## Cl:Si₀.₅Ge₀.₅(100)-(2×1) with both atoms of every dimer singly Cl-terminated, Xe atom (no bond to the surface) of reacted XeF2 (split into Xe (with no bond to the surface), F (on Ge and Si) and F (on Si)), θ = 0.82 nm⁻²
PBEsol ΔSCF on r2SCAN+rVV10 geometries results
remark: not checked against measurements; one random arrangement of the alloy; other products may be lower
EB(Xe 3d5/2) − EB(Xe 3d5/2 of Xe bonded to 2 F in gas-phase XeF₂): -4.15 eV